compound & space group & system & method & mean atomic volume [Å^3/atom] \\
\hline
SrAg6Si2 & P4/mmm & - & DFT (PBEsol) & 18.3 \\
Fe$_{7}$Nb$_{6}$ & R-3m & at p = 8 GPa & DFT (PBEsol) & 13.0 \\
carbon disulphide & P4$_{2}$/mnm & at p = 6 GPa & HSE06+D3 & 19.3 \\
GeIn$_{2}$O$_{6}$Zn & R3 & - & DFT (PBEsol) & 11.2 \\
CdPb$_{6}$STe$_{6}$ & R3m & - & DFT (PBEsol) & 31.2 \\
BiO$_{2}$SbSe & Cmmm & - & r2SCAN meta-GGA & 17.9 \\
HInNaSb & P6$_{3}$mc & - & PET-MAD-S 1.6 (machine-learned potential) & 24.6 \\
NZr$_{3}$ & P6$_{3}$22 & - & r2SCAN meta-GGA & 18.3 \\